DFT results

- Zr4AsSe2S3 (space group C2/m): TM (remark: doubtful: it includes the strain energy of another functional's geometry) energy of mixing from Zr4AsSe5 and Zr4AsS5 in the C2/m structure -10.61 meV/atom
- Zr4AsSeS4 (space group Cm): DFT-LDA (remark: doubtful: it includes the strain energy of another functional's geometry) energy of mixing from Zr4AsSe5 and Zr4AsS5 in the C2/m structure -8.552 meV/atom